First-principles data

Ge9C (space group No. 160), Ga at the Ge position (site 8 of 9), 1 out of 36 | DFT-PBEsol | density of states N(E) averaged over approximately E_F ± 0.4 eV 0.119 states/eV per atom
Ti2Ru3Ir3Al4 (space group No. 44), Rh at the Ir position (next to 6 Al, 4 Ir, 2 Ru and 2 Ti), 1 out of 6 | DFT-PBEsol | density of states N(E) averaged over approximately E_F ± 0.4 eV 0.281 states/eV per atom
W4Ir4MnCo7 (space group Pm), middle pair | DFT-HSE06 | density of states N(E) averaged over approximately E_F ± 0.4 eV 0.361 states/eV per atom | spin polarisation of the electronic states near the Fermi level 27.22 % | total magnetization of the cell 24.9 Bohr magnetons | largest single-site spin moment (m_max) 3.672 Bohr magnetons
RuRh3Al4 (space group No. 47), neutral Ru vacancy, 32-atom host supercell | r²SCAN+D3(BJ)-ATM | density of states N(E) averaged over approximately E_F ± 0.4 eV 0.241 states/eV per atom
Ag2In3Sn3 (space group No. 21) | AM05 | density of states N(E) averaged over approximately E_F ± 0.4 eV 0.394 states/eV per atom
ZrTiZn4 (space group No. 216), neutral Ti on the Zr site, 24-atom host supercell | DFT-HSE06 | density of states N(E) averaged over approximately E_F ± 0.4 eV 0.322 states/eV per atom | spin polarisation of the electronic states near the Fermi level 1.99 % | total magnetization of the cell 11.19 Bohr magnetons | largest single-site spin moment (m_max) 1.528 Bohr magnetons
Ba3Mg2Al7 (space group No. 12), Li at the Mg position, 1 out of 6 | AM05 | density of states N(E) averaged over approximately E_F ± 0.4 eV 0.451 states/eV per atom
Sc5Sn2Sb (space group I4/mcm), neutral H interstitial, 32-atom cell | r²SCAN+SOC | density of states N(E) averaged over approximately E_F ± 0.4 eV 1.027 states/eV per atom
Ni2HfGe2 (space group No. 129) | TM | density of states N(E) averaged over approximately E_F ± 0.4 eV 0.468 states/eV per atom
Sc6Sn2N (space group No. 225) | BEEF-vdW | density of states N(E) averaged over approximately E_F ± 0.4 eV 1.111 states/eV per atom
RuCo2PtAl4 (space group Cmmm), neutral Al-on-Ru antisite, 32-atom cell | HSEsol | density of states N(E) averaged over approximately E_F ± 0.4 eV 0.226 states/eV per atom | spin polarisation of the electronic states near the Fermi level 12.07 % | total magnetization of the cell 5.057 Bohr magnetons | largest single-site spin moment (m_max) 1.094 Bohr magnetons
In5GaP2Sb4 (space group Cm), neutral In vacancy (site 3 of 5), 24-atom cell | DFT-r2SCAN | density of states N(E) averaged over approximately E_F ± 0.4 eV 0.293 states/eV per atom
Mg3In (space group No. 194), neutral Mg vacancy, 24-atom host supercell | HISS | density of states N(E) averaged over approximately E_F ± 0.4 eV 0.340 states/eV per atom
B2 NiMn, Li at the Mn position, 1 out of 16 | DFT-PBEsol | density of states N(E) averaged over approximately E_F ± 0.4 eV 0.756 states/eV per atom | spin polarisation of the electronic states near the Fermi level -37.18 % | total magnetization of the cell 64.91 Bohr magnetons | largest single-site spin moment (m_max) 3.427 Bohr magnetons
CaCuZnAl (space group No. 160), neutral Zn vacancy, 32-atom host supercell | DFT-HSE06 | density of states N(E) averaged over approximately E_F ± 0.4 eV 0.328 states/eV per atom
Hf4TaSe10 (space group No. 2), Ti at the Hf position (site 1 of 2), 1 out of 8 | rVV10 | density of states N(E) averaged over approximately E_F ± 0.4 eV 0.340 states/eV per atom